At the DD-RSH-CAM level, Mo on Zr's site in ZrO2 (P42/nmc) shows a zero phonon line (electron capture at charge +2) of 3.47 eV, a relaxation energy (electron capture at charge +2) of 1.09 eV, a mean phonon energy (electron capture at charge +2) of 89 meV, a lower bound on the Huang Rhys factor (electron capture at charge +2) of 12.3, a classical barrier to nonradiative capture (electron capture at charge +2) of 1.28 eV and an emission peak if radiative (electron capture at charge +2) of 2.37 eV.

At the HSE06 hybrid DFT level, a substitutional vanadium impurity at the silicon site in alpha-quartz silica (P3<sub>2</sub>21) (net spin 0 μB at charge +1 and 1 μB at charge 0) (remark: such values missed their lab check) shows an emission width at 0 K (electron capture at charge +1) of 0.70 eV and an emission width at 0 K (hole capture at charge 0) of 0.67 eV.

At the HSE06 hybrid DFT level, O interstitial in amorphous In-Zn-O (In:Zn = 1:5) (at a site where it rests at charge 0 as a peroxide ion, with O bonded to In at 2.16 Å, In at 2.21 Å, and O bonded to Zn at 1.97 Å, Zn at 2.00 Å) (remark: a learned potential made the glass; not checked against measurements, and a related check on crystals missed; one site in one model) shows a transition level above valence band (0/-2) of 1.21 eV.

According to r2SCAN meta-GGA, an unsupported 0.84-nm-thick nanosheet with (10-10) faces, made of molybdenum phosphide (MoP) (P-6m2) (6 atomic layers, unlike faces with the top one P-terminated, 300 K, current along [1-210]) (remark: not checked against measurements) has a ballistic conductance per width (Fermi level shifted by -0.2 eV) of 6.96 G₀/nm, a ballistic conductance per width (Fermi level shifted by -0.1 eV) of 7.19 G₀/nm, a ballistic conductance per width (Fermi level shifted by +0.1 eV) of 7.91 G₀/nm and a ballistic conductance per width (Fermi level shifted by +0.2 eV) of 6.96 G₀/nm.

According to r2SCAN+rVV10//rev-vdW-DF2, CH<sub>3</sub>CH(CH<sub>3</sub>)NCH(O)CHNCH(CH<sub>3</sub>)CH<sub>3</sub>(ads) → CH<sub>3</sub>CH(CH<sub>3</sub>)NCHCHO(ads) + CH<sub>3</sub>CH(CH<sub>3</sub>)N(ads) on Ni(111) (remark: not checked against measurements) has a reaction energy (each species adsorbed separately) of -0.97 eV.

According to rev-vdW-DF2, an ordered monolayer of the carboxylic acid C9H18O2 (R-COOH → RCOO* + H*, R = octyl, H* on a surface anion) on pristine m-HfO<sub>2</sub>(001) (3.79 molecules per nm², 1 per cell) (remark: not checked against measurements; includes a rearrangement of the surface) has a reaction energy per molecule (from the uncoated surface and the gas, negative if favourable) of -2.96 eV and a reaction energy per area (from the uncoated surface and the gas, negative if favourable) of -11.2 eV/nm².

According to PBE0-D3(BJ)/SMD//B3LYP-D4 with 12 explicit outer waters, the aqueous half-reaction [MoO4]²⁻ + 2 H2O + H⁺ + e⁻ ⇌ [MoO(OH)5]²⁻ (remark: the method's mean absolute error on like measurements is 0.19 V) has a standard reduction potential vs SHE of -0.83 V.

At the ωB97M-V//r2SCAN+rVV10 level, NMe3 adsorbed on Si(100)-(2×1), with one OH and one H on each dimer, and every OH on the same side of the row (coverage 0.85 per nm², intact) (remark: not checked against measurements) shows an adsorption energy (negative if bound) of -0.69 eV.